Calculations on VBC in P-6m2 (+1.2% (11-20) biaxial strain) with MACE-MPA-0 (machine-learned potential) yield a mean atomic volume of 7.5 Å3/atom.
Calculations on C40 WSi2 (+1.6% (0001) biaxial strain) with SevenNet-l3i5 (machine-learned potential) yield a lowest zone-center optical phonon frequency (negative if imaginary) of 87.27 cm⁻¹.
With PET-OMAD-S (machine-learned potential), we obtain for ordered Hf0.5Zr0.5O2 in P-4m2 (uniaxial strain ∥ [001]: +3%) a mean atomic volume of 11.2 Å3/atom.
With PBEsol, we obtain for Cu4BN2Cl in P4/mmm an E_f of 0.14 eV atom⁻¹.
Calculations on CoNiAl2 in P4/mmm with revTPSS yield an average DOS within approximately ±0.2 eV of the Fermi level of 0.406 states/eV per atom, an average band velocity magnitude at EF of 5.543 10⁵ m/s, a spin polarization P close to the Fermi level of 29.23 % and a largest local magnetic moment (spin contribution) of 0.598 μ_B.
Calculations on Pt3PdSi4 in Pm (-2.4% biaxial strain in the (001) plane) with PET-OMat-S (machine-learned potential) yield a ΔE vs. the undeformed cell of 14.69 meV/atom and an average in-plane stress (σxx + σyy)/2 (tensile > 0) of -6.344 GPa.
With r2SCANh, we obtain for GeSi2 in P3m1 a calculated energy band gap of 1.22 eV.
With PBE, we obtain for ordered Cd0.25Zn0.75O in Pm (+3% (001) biaxial strain) a ΔE vs. the undeformed cell of 11.21 meV/atom and an average in-plane stress (σxx + σyy)/2 (tensile > 0) of 4.526 GPa.
With r2SCAN, we obtain for Hf5TiN6 in P2/m a mean atomic volume of 11.2 Å3/atom.
Calculations on CoGe2 in P-3m1 with PBE yield an average DOS within approximately ±0.2 eV of the Fermi level of 0.700 states/eV per atom, an average band velocity magnitude at EF of 3.799 10⁵ m/s, a spin polarization P close to the Fermi level of -20.55 % and a largest local magnetic moment (spin contribution) of 0.420 μ_B.
When LiNbO3 (trigonal, R3c) at ambient pressure is measured, the band gap is 4.0 eV. With PBEsol, we obtain for LiNbO3 in R-3c (pressure: 12 GPa) a calculated energy band gap of 2.70 eV.
Calculations on FeI2O6 in P2_1 with PBE+U yield a mean atomic volume of 16.1 Å3/atom.
With MACE-MPA-0 (machine-learned potential), we obtain for Rh3Si2 in P-3m1 (+1% (0001) biaxial strain) a lowest zone-center optical phonon frequency (negative if imaginary) of 167.7 cm⁻¹.
In the lab, Cu2CoSnS4 (tetragonal, I-42m) shows a density of 4.56 g/cm³ (calculated from lattice parameters, X-ray). Calculations on Cu2CoSnS4 in Fmm2 with PBEsol yield a lattice parameter a of 7.539 Å, a unit cell dimension b of 7.568 Å, a c lattice constant of 10.49 Å, a calculated density of 4.807 g/cm³, a mean nearest-neighbour distance of 2.255 Å and a distance from cobalt to the closest atom in its first coordination shell of 2.208 Å.
Calculations on HfWO4 in I-4m2 with r2SCAN yield an average DOS within approximately ±0.2 eV of the Fermi level of 0.444 states/eV per atom.
With rSCAN, we obtain for zinc-blende Si0.5Sn0.5 (uniaxial strain ∥ [111]: +2%) a mean atomic volume of 27.7 Å3/atom.
When unstrained BaZrO3 (cubic perovskite, Pm-3m) is measured, a = 4.193 Å. When unstrained BaZrO3 (cubic, Pm-3m) is measured, the density is 6.26 g/cm³ (theoretical (X-ray) density). Calculations on cubic BaZrO3 in Pm-3m (+2.4% uniaxial strain along [111]) with LDA yield a lattice parameter a of 4.176 Å, a calculated density of 6.309 g/cm³, a mean nearest-neighbour distance of 2.255 Å, a distance from barium to the closest atom in its first coordination shell of 2.923 Å, a distance from Ba to its farthest first-shell neighbor of 2.983 Å and an average lateral strain of -0.660 %.
Calculations on ordered GaTe0.25Se0.25S0.5 in Fmm2 with PBE (remark: doubtful: the gap is so narrow that the bands may be crossed or inverted) yield a calculated smallest direct gap of 0.089 eV.
Calculations on TiSnSi2O8 in P3 (pressure: 3 GPa) with PBEsol yield a calculated energy band gap of 3.69 eV.
As measured, Ni (bcc, Im-3m) has a saturation moment per atom of 0.52 μB (film, grown on GaAs(100), thickness up to 3.5 nm). Calculations on Ni in Im-3m with r2SCAN yield a magnetic moment of 0.62 μ_B/atom.
Calculations on Li4CuCoO4 in P2/m with revPBE yield a magnetic moment of 0.11 μ_B/atom.
With revTPSS, we obtain for ordered Na0.5Li0.5S in P6_3/mmc (+3% (0001) biaxial strain) a ΔE vs. the undeformed cell of 7.556 meV/atom and an average in-plane stress (σxx + σyy)/2 (tensile > 0) of 2.131 GPa.
Calculations on Ta3Mo2CrN6 in P3m1 (+0.5% biaxial strain in the (0001) plane) with r2SCAN yield an average DOS within approximately ±0.4 eV of the Fermi level of 0.426 states/eV per atom.
With r2SCAN, we obtain for Cs2TiF6 in P-3m1 a G_VRH of 12.86 GPa, a Young's modulus (Voigt–Reuss–Hill average) of 33.29 GPa, an elastic constant C11 of 50.10 GPa, an elastic constant C12 of 22.29 GPa and an elastic constant C13 of 17.74 GPa.